Task: estimate the HSE06 result for an O interstitial near the Al<sub>2</sub>SiO<sub>5</sub>/GaN(0001) interface (1.3 Å into the GaN from interface 2, the N face, (000-1), of GaN against Al2SiO5, bonded to 4 Ga at charge +2, bonded to 3 Ga at charge -2) (remark: one site in one model; a metastable level; this method missed its lab check).
Answer: defect transition level above the valence band of GaN for charge +1 → 0, without lattice relaxation after the transition 2.38 eV, ionic relaxation energy in charge state 0 after a vertical transition from charge state +1 1.20 eV, defect transition level above the valence band of GaN for charge 0 → +1, without lattice relaxation after the transition 0.10 eV, ionic relaxation energy in charge state +1 after a vertical transition from charge state 0 1.09 eV and mass-weighted displacement ΔQ between charge states +1 and 0 3.1 amu^½ Å

Q: What does HSE06 give for an O vacancy near the interface of HfO2 on GaN(0001) (2.1 Å into the amorphous HfO2 from interface 2, the N face, (000-1), of GaN against HfO2, at a site bonded to 3 Hf) (remark: one site in one model; a lower structure may be missing; this method missed its lab check)?
A: The defect transition level above the valence band of GaN for charge +2 → +1, without lattice relaxation after the transition is 3.66 eV, the ionic relaxation energy in charge state +1 after a vertical transition from charge state +2 is 1.15 eV, the defect transition level above the valence band of GaN for charge +1 → +2, without lattice relaxation after the transition is 1.23 eV, the ionic relaxation energy in charge state +2 after a vertical transition from charge state +1 is 1.28 eV and the mass-weighted displacement ΔQ between charge states +2 and +1 is 5.9 amu^½ Å.

Task: estimate the HSE06 result for Ga vacancy near the pseudomorphic Al<sub>0.25</sub>Ga<sub>0.75</sub>N/GaN(0001) interface (6.1 Å into the Al0.25Ga0.75N from interface 2, the N face, (000-1), of GaN against Al0.25Ga0.75N, at a site bonded to 4 N) (remark: one site in one model; this method missed its lab check).
Answer: defect transition level above the valence band of GaN for charge -2 → -3, without lattice relaxation after the transition 2.81 eV, ionic relaxation energy in charge state -3 after a vertical transition from charge state -2 0.73 eV, defect transition level above the valence band of GaN for charge -3 → -2, without lattice relaxation after the transition 1.52 eV, ionic relaxation energy in charge state -2 after a vertical transition from charge state -3 0.56 eV and mass-weighted displacement ΔQ between charge states -2 and -3 1.6 amu^½ Å

Task: estimate the HSE06 result for an Al vacancy near the interface of pseudomorphic Al<sub>0.5</sub>Ga<sub>0.5</sub>N on GaN(0001) (6.0 Å into the Al0.5Ga0.5N from interface 2, the N face, (000-1), of GaN against Al0.5Ga0.5N, at a site bonded to 4 N) (remark: one site in one model; a metastable level; the defect moves or rebonds away from this site; a broken-symmetry spin state; this method missed its lab check; includes rebonding).
Answer: defect transition level above the valence band of GaN for charge +2 → +1, without lattice relaxation after the transition 2.61 eV, ionic relaxation energy in charge state +1 after a vertical transition from charge state +2 1.98 eV and mass-weighted displacement ΔQ between charge states +2 and +1 10.8 amu^½ Å

Q: What does HSE06 give for interstitial H near the interface of SiO2 on GaN(1-100) (0.1 Å into the amorphous SiO2 from interface 1, bonded to 1 N at charge +1, bonded to 1 N at charge -1) (remark: one site in one model; the H stays a proton, with its electrons on the stack's own atoms; this method missed its lab check; includes rebonding)?
A: The defect transition level above the valence band of GaN for charge 0 → -1, without lattice relaxation after the transition is 3.85 eV, the ionic relaxation energy in charge state -1 after a vertical transition from charge state 0 is 0.90 eV, the defect transition level above the valence band of GaN for charge -1 → 0, without lattice relaxation after the transition is 1.86 eV, the ionic relaxation energy in charge state 0 after a vertical transition from charge state -1 is 1.09 eV and the mass-weighted displacement ΔQ between charge states 0 and -1 is 4.2 amu^½ Å.

Task: estimate the HSE06 result for N on O's site near the interface of Al2O3 on GaN(0001) (4.6 Å into the amorphous Al2O3 from interface 2, the N face, (000-1), of GaN against Al2O3, at a site bonded to 3 Al) (remark: one site in one model; this method missed its lab check; includes rebonding).
Answer: defect transition level above the valence band of GaN for charge +1 → 0, without lattice relaxation after the transition 2.61 eV, ionic relaxation energy in charge state 0 after a vertical transition from charge state +1 1.64 eV and mass-weighted displacement ΔQ between charge states +1 and 0 5.1 amu^½ Å